Compound & Symmetry & Functional & Remark & Result \\
\hline
Ba8Pd8O23 & P-1 & DFT (r2SCAN) & the magnetic order is undecided & largest atomic moment 0.18 μB \\
Cu3MnS4 & P-43m & DFT (r2SCAN) & the magnetic order is undecided & largest atomic moment 2.30 μB; magnetisation 0.00 T; lead of parallel spins over the best other order -4 meV per magnetic atom \\
Cs4Ag21Cd12 & P-3 & r2SCAN+rVV10 & the magnetic order is undecided & largest atomic moment 0.05 μB; magnetisation 0.01 T; size of the spin polarisation at Fermi level 7 % \\
BiRuO5 & P1 & r2SCAN+rVV10 & - & largest atomic moment 0.43 μB; magnetisation 0.00 T; lead of parallel spins over the best other order -4 meV per magnetic atom \\
CaNi & R-3m & DFT (r2SCAN) & the magnetic order is undecided & largest atomic moment 0.17 μB; magnetisation 0.03 T; size of the spin polarisation at Fermi level 30 %; lead of parallel spins over the best other order 0.0 meV per magnetic atom \\
TiCuH & P4/nmm & r2SCAN+rVV10 & - & largest atomic moment 0.31 μB; magnetisation 0.00 T; size of the spin polarisation at Fermi level 0.00 %; lead of parallel spins over the best other order -6 meV per magnetic atom \\
Cr17FeSi36 & P4/mmm & DFT (r2SCAN) & the magnetic order is undecided & largest atomic moment 1.44 μB; magnetisation 0.03 T; size of the spin polarisation at Fermi level 57 %; lead of parallel spins over the best other order -9 meV per magnetic atom \\
La47Ni15ZnC & Cm & DFT (r2SCAN) & the magnetic order is undecided & largest atomic moment 0.12 μB; magnetisation 0.02 T; size of the spin polarisation at Fermi level 2 % \\